Crystal; System; Functional; Remark; Harmonic wavenumber (intensity-weighted mean) [cm-1]; Harmonic wavenumber with D in place of H [cm-1]
H/Si(110) (H-capped everywhere but the reacting site); band of the bend of SiH bonded to three Si (8 modes per cell) at the reacting site after the step SiHCl3(g) → SiCl3* + H* (at two bonded surface atoms (bare Si and bare Si)), 1.3 nm² cell; r2SCAN+rVV10; the product may have lower forms; 633; 473